We ran r²SCAN+rVV10 on layered hexagonal (held flat) AlN with Sr on 4.17% of the cation sites and Ge on 4.17% of the cation sites (stress-free, one quasi-random Al44Sr2Ge2N48 cell) and found that its effective coordination of Al atoms is 4.5, its average bond length of Al is 1.950 Å, its effective coordination of Sr atoms is 5.0, its average bond length of Sr is 2.290 Å, its effective coordination of Ge atoms is 4.6 and its average bond length of Ge is 1.950 Å.
When Hf0.5Zr0.5O2:(Al,Mo) in the polar Pca2₁ phase, on 12.5% and 6.25% of cation sites respectively (stress-free, one quasi-random Hf13Zr13Al4Mo2O64 cell) is calculated with r²SCAN+rVV10, the effective coordination of Al atoms is 5.0, the average bond length of Al is 1.921 Å, the effective coordination of Hf atoms is 6.3, the average bond length of Hf is 2.110 Å, the effective coordination of Zr atoms is 6.4 and the average bond length of Zr is 2.130 Å.
When planar-constrained hexagonal h-Al0.75Sc0.25N doped with Hf on 6.25% of cation sites and charge-balanced by 2.08% cation vacancies (clamped to the wurtzite phase's (0001) plane at +1% biaxial strain, one quasi-random Al32Sc12Hf3N48 cell) is calculated with r²SCAN+rVV10, the effective coordination of Al atoms is 3.8, the average bond length of Al is 1.890 Å, the effective coordination of Sc atoms is 4.5, the average bond length of Sc is 2.067 Å, the effective coordination of Hf atoms is 4.6 and the average bond length of Hf is 2.049 Å.
When planar-constrained hexagonal h-Al0.75Sc0.25N doped with Zr on 6.25% of cation sites and charge-balanced by 2.08% cation vacancies (clamped to the wurtzite phase's (0001) plane at +3% biaxial strain, one quasi-random Al32Sc12Zr3N48 cell) is calculated with r²SCAN+rVV10, the effective coordination of Al atoms is 4.2, the average bond length of Al is 1.936 Å, the effective coordination of Sc atoms is 4.7, the average bond length of Sc is 2.093 Å, the effective coordination of Zr atoms is 4.7 and the average bond length of Zr is 2.086 Å.
We ran r²SCAN+rVV10 on the tetragonal (P42/nmc) phase of ZrO2 doped with Al on 12.5% of cation sites, with 3.12% of the O sites vacant for charge compensation (clamped to the polar phase's (111) plane at -2% biaxial strain, in its own lowest orientation, one quasi-random Zr28Al4O62 cell) (remark: the tetragonal cell is distorted, and is tetragonal only on average) and found that its effective coordination of Al atoms is 4.2, its average bond length of Al is 1.813 Å, its effective coordination of Zr atoms is 6.6, its average bond length of Zr is 2.140 Å, its effective coordination of O atoms is 3.1 and its average bond length of O is 2.083 Å.
When m-phase HfO2 (P21/c) containing aluminum at 9.38% and phosphorus at 9.38% of all cations (stress-free, one quasi-random Hf26Al3P3O64 cell) is calculated with r²SCAN+rVV10, the effective coordination of Al atoms is 5.2, the average bond length of Al is 1.919 Å, the effective coordination of Hf atoms is 6.3, the average bond length of Hf is 2.107 Å, the effective coordination of P atoms is 4.0 and the average bond length of P is 1.550 Å.
We ran r²SCAN+rVV10 on ZB AlN containing 12.5% lithium and 12.5% vanadium (cation basis) (stress-free, one quasi-random Al36Li6V6N48 cell) and found that its effective coordination of Al atoms is 3.9, its average bond length of Al is 1.884 Å, its effective coordination of V atoms is 3.8, its average bond length of V is 1.806 Å, its effective coordination of Li atoms is 3.7 and its average bond length of Li is 2.022 Å.
When planar-constrained hexagonal h-AlN doped with Si on 6.25% of cation sites and charge-balanced by 2.08% cation vacancies (clamped to the wurtzite phase's (0001) plane at 0% biaxial strain, one quasi-random Al44Si3N48 cell) is calculated with r²SCAN+rVV10, the effective coordination of Al atoms is 3.6, the average bond length of Al is 1.823 Å, the effective coordination of Si atoms is 3.6, the average bond length of Si is 1.715 Å, the effective coordination of N atoms is 3.5 and the average bond length of N is 1.815 Å.
When planar-constrained hexagonal h-Al0.75Sc0.25N with 2.08% of the cations replaced by Zn and 2.08% by Zr (stress-free, one quasi-random Al34Sc12ZrZnN48 cell) is calculated with r²SCAN+rVV10, the effective coordination of Al atoms is 4.5, the average bond length of Al is 1.968 Å, the effective coordination of Sc atoms is 4.9, the average bond length of Sc is 2.107 Å, the effective coordination of Zn atoms is 4.4 and the average bond length of Zn is 2.061 Å.
We ran r²SCAN+rVV10 on planar-constrained hexagonal h-AlN doped with Zr on 6.25% of cation sites and charge-balanced by 2.08% cation vacancies (clamped to the wurtzite phase's (0001) plane at +3% biaxial strain, one quasi-random Al44Zr3N48 cell) and found that its effective coordination of Al atoms is 4.2, its average bond length of Al is 1.905 Å, its effective coordination of Zr atoms is 4.6, its average bond length of Zr is 2.065 Å, its effective coordination of N atoms is 4.1 and its average bond length of N is 1.913 Å.
When monoclinic (P21/c) ZrO2 with Al on 3.12% of the cation sites and V on 3.12% of the cation sites (stress-free, one quasi-random Zr30AlVO64 cell) is calculated with r²SCAN+rVV10, the effective coordination of Al atoms is 5.6, the average bond length of Al is 1.956 Å, the effective coordination of Zr atoms is 6.6, the average bond length of Zr is 2.134 Å, the effective coordination of V atoms is 4.3 and the average bond length of V is 1.816 Å.
We ran r²SCAN+rVV10 on planar-constrained hexagonal h-Al0.75Sc0.25N with 2.08% of the cations replaced by Zn and 2.08% by Hf (stress-free, one quasi-random Al34Sc12HfZnN48 cell) and found that its effective coordination of Al atoms is 4.5, its average bond length of Al is 1.968 Å, its effective coordination of Sc atoms is 4.9, its average bond length of Sc is 2.107 Å, its effective coordination of Zn atoms is 4.4 and its average bond length of Zn is 2.061 Å.